{"compound": "monoclinic Li3ScI6", "space_group": "C2", "method": "r2SCAN+rVV10", "bulk modulus [GPa]": 17}
{"compound": "cubic Li2PtGa", "space_group": "F-43m", "method": "r2SCAN", "bulk modulus [GPa]": 92}
{"compound": "rhombohedral Sc2(CN2)3 (scandium carbodiimide)", "space_group": "R-3c", "method": "r2SCAN+rVV10", "bulk modulus [GPa]": 87}
{"compound": "KCaNb2O6", "space_group": "Cmmm", "method": "r2SCAN+rVV10", "bulk modulus [GPa]": 176}
{"compound": "orthorhombic Sc4GeTe3", "space_group": "Cmmm", "method": "r2SCAN+rVV10", "bulk modulus [GPa]": 71}
{"compound": "kieserite-type NiSeO4·H2O", "method": "r2SCAN+U", "bulk modulus [GPa]": 60}
{"compound": "triclinic ordered GaTe0.5S2.5", "space_group": "P1", "method": "r2SCAN+rVV10", "bulk modulus [GPa]": 24}
{"compound": "RbIn", "space_group": "R-3m", "method": "r2SCAN", "bulk modulus [GPa]": 5}
{"compound": "tetragonal YZn3Ga", "space_group": "I4mm", "method": "r2SCAN+rVV10", "bulk modulus [GPa]": 90}
{"compound": "Cs2NiO2", "space_group": "I4/mmm", "method": "r2SCAN", "bulk modulus [GPa]": 26}
{"compound": "Ni2CoSe4", "space_group": "C2/m", "method": "r2SCAN", "bulk modulus [GPa]": 85}
{"compound": "C14 Laves phase KAu2", "method": "r2SCAN", "bulk modulus [GPa]": 62}
{"compound": "YTe2S", "space_group": "Cmcm", "method": "r2SCAN+rVV10", "bulk modulus [GPa]": 51}
{"compound": "Pd3Ag2S", "space_group": "P4132", "method": "r2SCAN", "bulk modulus [GPa]": 124}
{"compound": "orthorhombic Rh6AuIn5", "space_group": "Cmmm", "method": "r2SCAN", "bulk modulus [GPa]": 176}
{"compound": "rhombohedral Pt3Ge4", "space_group": "R-3m", "method": "r2SCAN", "bulk modulus [GPa]": 146}